Calculated properties

Formula & Symmetry & Case & Method & Remark & Result \\
\hline
BiIn$_{2}$Al$_{2}$AsSb$_{2}$ & Fmm2 & - & DFT-r2SCAN & - & directionally averaged hole effective mass (harmonic mean) 0.089 m_e \\
Sc2InGaO6 & P-3m1 & - & mBJ & - & conduction-band effective mass 0.41 m_e \\
AuSn2 & R-3m & - & DFT-HSE06 & - & electronic density of states near the Fermi level (within about 0.2 eV) 0.381 states/eV per atom; average Fermi velocity 10.33 10⁵ m/s \\
PtPdW & Cmcm & +3.6% biaxial strain parallel to (100), zero out-of-plane strain & DFT-r2SCAN & without LO-TO splitting & maximum zone-center phonon frequency (no LO-TO splitting) 190 cm⁻¹ \\
GaInAg$_{2}$F$_{6}$ & C2/m & in the unit cell of Ag$_{2}$AuGaF$_{6}$ & DFT-HSE06 & - & lowest Γ-point phonon frequency excluding acoustic modes (imaginary reported as negative) -40.11 cm⁻¹ \\
ZrHfSi$_{2}$As$_{2}$ & P4mm & - & DFT-HSE06 & - & cell volume per atom 17.8 Å³/atom \\
MgCd2ZnSe4 & P3m1 & - & DFT-r2SCAN & - & cell volume per atom 26.7 Å³/atom \\
OsYGe$_{3}$ & I4mm & - & vdW-DF3-opt1 & - & electronic density of states near the Fermi level (within about 0.2 eV) 0.350 states/eV per atom \\
VCsOBrCl$_{3}$ & P1 & (100) biaxial strain, ε = +2% & DFT (LDA) & - & strain energy 1.187 meV/atom; average of the two in-plane principal stresses (tension taken as positive) 0.370 GPa \\
AlNiCuMg & F$\bar{4}$3m & - & DFT-HSE06 & - & lowest Γ-point phonon frequency excluding acoustic modes (imaginary reported as negative) 127.9 cm⁻¹ \\
RbCdClBr2 & P21/m & +1.5% biaxial strain in the (001) plane & DFT-PBEsol & - & cell volume per atom 32.1 Å³/atom \\
MgGa2Se4 & P-42m & - & DFT-HSE06 & - & cell volume per atom 25.6 Å³/atom \\
TaNb2AsBi2 & Imm2 & - & rSCAN & doubtful: it includes the strain energy of another functional's geometry & formation energy from the elements 0.05 eV atom⁻¹ \\
PtCa$_{2}$O$_{4}$ & Cmmm & - & DFT-HSE06 & - & theoretical VBM–CBM gap 3.10 eV \\
SiS2 & Pnnm & - & r2SCANh & - & theoretical VBM–CBM gap 1.63 eV \\
Ga$_{2}$In$_{3}$P$_{2}$Sb$_{3}$ & C2 & (010) biaxial strain, ε = -1.6% & r2SCAN+D3(BJ) & - & cell volume per atom 27.7 Å³/atom \\